First-principles data

According to RPBE on r2SCAN geometries, Rh_i migration in RuSi [No. 221] (remark: not checked against measurements) has an Em (3D) of 0.51 eV and a highest saddle-point energy along the Rh diffusion path relative to bulk Rh of 6.85 eV.